DFT results

## RuZrSr2O6 (space group P4/mmm)
GGA-PBE results
remark: not the ground state; doubtful: it includes the strain energy of another functional's geometry
formation energy: -2.51 eV/atom

## Ga2PbSnP2As2 (space group Cm)
r²SCAN results
formation energy: -0.05 eV/atom

## CoPt2MnB2 (space group Cm), +3.6% biaxial strain parallel to (001)
GGA-PBEsol results
longest distance from B to its first shell of neighbours: 1.966 Å
strain normal to the (001) plane: -4.298 %

## PtSn2S3Se3, sheet
GGA-PBE results
remark: doubtful
electron effective mass: 1.06 m_e

## NbTaK2O6 (space group Amm2), -0.75% biaxial strain parallel to (001)
GGA-PBEsol results
lowest optical phonon at the zone centre (negative if imaginary): -51.94 cm⁻¹
mean electronic relative permittivity: 5.572
long-wavelength refractive index (mean over directions): 2.360
measured: KTa0.5Nb0.5O3 (alloy): refractive index = 2.275 (film, at 488 nm)

## ordered Ge2.5Si0.5N4 (space group Pm), ε_[010] = +1%, uniaxial
GGA-PBEsol results
remark: doubtful
hole mass (harmonic mean over directions): 1.583 m_e

## GaInCl2Br2 (space group C2/m), +2% biaxial strain parallel to (100)
LDA results
volume: 25.3 Å³/atom

## silver (space group Cmcm)
GGA-PBE results
density: 9.546 g/cm³
mean distance to the nearest neighbour: 2.834 Å
lattice constant a: 2.834 Å
lattice constant b: 9.192 Å
lattice constant c: 2.882 Å
shortest distance from Ag to another atom: 2.834 Å
measured: Ag (Fm-3m): density = 10.49 g/cm³ (at STP)